First-principles data

prereaction complex for the ligand exchange TaH2Cl3(g) + BH3(g) → TaH3Cl2(g) + BH2Cl(g), singlet state by ωB97X-D3(BJ) → H-B Mayer bond order (additional bond between the two reactants) 0.60, total Hirshfeld charge on the first reactant's atoms 0.07 e
cubic zinc telluride in #216, (H_i–P_Te) defect complex, charge 0, C3v symmetry, atom: the defect's H, with 1 P as neighbours by r2SCAN (remark: the defect has a further local mode, which wasn't calculated) → single-atom (Einstein) wavenumber (stiffest axis, with all other atoms held) 2197 cm-1, single-atom (Einstein) wavenumber (middle axis, with all other atoms held) 508 cm-1, single-atom (Einstein) wavenumber (softest axis, with all other atoms held) 508 cm-1
CoPtO2 in R-3m by r²SCAN with spin–orbit coupling (remark: not checked against measurements) → electron-phonon coupling constant λ 0.0610, transport electron-phonon coupling constant λ_tr (along a) 0.0640, transport electron-phonon coupling constant λ_tr (along c) 0.0617, logarithmic average phonon energy ω_log 16.8 meV
cubic gallium(III) antimonide, Vac_Sb, charge +1, atom: Ga with 3 Sb at 2.60 to 2.61 Å, 3.2 Å from the defect by r2SCAN → Bader charge of Ga (ground state) 0.31 e, change in the Bader charge of Ga (from the perfect crystal) 0.00 e
α-cristobalite SiO2(101) slab bearing 4.9 single silanols (≡Si-OH) per square nanometer of surface, band of the bend of CH bonded to two C and Ir (the 4th highest in wavenumber of 5 such; 2 modes per cell) at the reacting site after the step O-H* + Ir(MeCp)(chd) → O-Ir(chd)* + MeCpH (chd = 1,3-cyclohexadiene), 1.6 nm² surface cell by r²SCAN+rVV10 (remark: such values missed their lab check in r2SCAN+rVV10; the product may have lower forms) → harmonic wavenumber of the band's lowest mode 895 cm-1, harmonic wavenumber of the band's highest mode 925 cm-1
copper in #225, ordered alloy formed by replacing 1 out of every 16 Cu atoms with Te, charge-neutral Cu15Te supercell (Im-3m) by r2SCAN → mean lattice constant a (of the host's cell) 3.659 Å
bare TiO2 anatase (001), etch step *Ti + *OH + HCl(g) → *Ti-Cl + H2O(g) (HCl turning OH into H2O; once the site has reacted with 1 HCl), 1.28 nm² supercell by rev-vdW-DF2//r²SCAN+rVV10 (remark: not checked against measurements; a higher saddle may lie on the way; a lower path may exist; a spin crossing wasn't calculated; the path doesn't form the gaseous product; the saddle covers only a later part of the step; the surface is metastable, as it has a lower form) → activation barrier (from the adsorbed state) 0.12 eV, transition-state energy (relative to the separated reactants) -0.16 eV
intact Si–O bond near the interface of monoclinic-phase HfO2(001) on amorphous SiO2, 0.6 Å into the amorphous SiO2 from interface 1, total charge 0, reaction: Si-O + NH3 → Si-NH2 + H-O by r²SCAN+rVV10 (remark: one path at one site in one model; the bonds that change differ from those named; more than one step, with one saddle converged; not checked against measurements) → forward barrier 1.56 eV, reverse barrier 1.23 eV
hydroxylated α-Al2O3(0001) (15.3 bridging OH/nm²), band of the Al-O stretch of O bonded to two Al and Ru (mixed with the bend of CH bonded to two C and Ru; one mode per cell) at the reacting site after the step O-H* + Ru(EtCp)2 → O-Ru(EtCp)* + EtCpH, 1.4 nm² surface cell by r²SCAN+rVV10 (remark: such values missed their lab check in r2SCAN+rVV10; the product may have lower forms) → harmonic wavenumber 777 cm-1
4H-carborundum, (Vac_Si–S_C) defect complex, 4H polytype, charge 0, spin 1, on the hexagonal site of C and the hexagonal site of Si, about Cs symmetry, nucleus: C with 4 Si at 1.88 to 1.90 Å, 2.95 Å from the atom with the most spin, mean of 2 alike by DD-PBE0 on HSE06 geometries → isotropic ¹³C hyperfine coupling a 6.82 MHz, axial ¹³C hyperfine coupling b (A∥ = a + 2b) 2.42 MHz, net spin on the atom (in its Voronoi cell) 0.042 electrons
F-43m GaSb host with tellurium incorporated at 3.12% of the antimony lattice positions (5.5×10²⁰ cm⁻³), without spin-orbit coupling, r2SCAN+rVV10 cell size and shape kept as before doping, periodically spaced neutral dopants by TASK on r²SCAN geometries (remark: not checked against measurements) → number of free electrons per dopant 1
rutile stannic oxide in #136, Sc_Sn, charge +1, spin 1, about C2v symmetry, nucleus: O with 2 Sn at 2.18 Å and 1 Sc at 2.27 Å, with the most spin, mean of 2 alike by HSE06 → isotropic ¹⁷O hyperfine coupling a -25.6 MHz, axial ¹⁷O hyperfine coupling b (A∥ = a + 2b) -65.4 MHz, quadrupole coupling eQVzz/h of ¹⁷O -13.8 MHz, field-gradient asymmetry η 0.32, net spin on the atom (in its Voronoi cell) 0.896 electrons, net s spin on the atom (in its PAW sphere) 0.013 electrons